r2SCAN+rVV10 run on (1 1 0) Ba2Al2S5 surface (C2/c), top layer BaAl, then 2 S finished: height of occupied surface states above the valence-band maximum (VBM) = 0.18 eV, depth of empty surface states below the conduction band minimum = 0.59 eV, isotropic part of the surface stress tensor (positive for tension) = 0.2 N/m
DFT-r2SCAN run on diopside (calcium magnesium disilicate), (0 0 1) facet, top layer half a layer of O, then O finished: height of occupied surface states above the valence-band maximum (VBM) = 1.20 eV, depth of empty surface states below the conduction band minimum = 0.19 eV, isotropic part of the surface stress tensor (positive for tension) = 1.9 N/m
DFT-r2SCAN run on (1 1 0) Ca3In2P4 surface (Pnnm), top layer P, then In, Ca and P finished: height of occupied surface states above the valence-band maximum (VBM) = 0.10 eV, isotropic part of the surface stress tensor (positive for tension) = 0.1 N/m
r2SCAN+U run on (10-11) CoAs2O6 surface (P-31m), top layer O, then O and As finished: height of occupied surface states above the valence-band maximum (VBM) = 0.22 eV, depth of empty surface states below the conduction band minimum = 0.16 eV, isotropic part of the surface stress tensor (positive for tension) = 1.8 N/m
DFT-r2SCAN run on BaAgSeF (P4/nmm), (101) surface, ending in Ba over AgF finished: height of occupied surface states above the valence-band maximum (VBM) = 0.20 eV, isotropic part of the surface stress tensor (positive for tension) = -0.1 N/m
DFT-r2SCAN run on MgAlF5 (Immm), (110) surface, ending in half a plane of F over F and MgAlF2 finished: height of occupied surface states above the valence-band maximum (VBM) = 1.09 eV, isotropic part of the surface stress tensor (positive for tension) = 2.5 N/m
r2SCAN+U run on (10-14) Ba2NiTeO6 surface (R-3m), top layer half a layer of Ba, then O finished: height of occupied surface states above the valence-band maximum (VBM) = 0.20 eV, depth of empty surface states below the conduction band minimum = 0.69 eV, isotropic part of the surface stress tensor (positive for tension) = 0.2 N/m
DFT-r2SCAN run on monticellite (calcium magnesium orthosilicate), (1 1 0) facet, top layer SiO, then 2 O and O finished: height of occupied surface states above the valence-band maximum (VBM) = 0.95 eV, depth of empty surface states below the conduction band minimum = 0.52 eV, isotropic part of the surface stress tensor (positive for tension) = -0.3 N/m